Computed values

Compound	Space group	Theory	Volume [Å³/atom]
CuAu2TiSe4	P2/m	r2SCAN+rVV10	22.0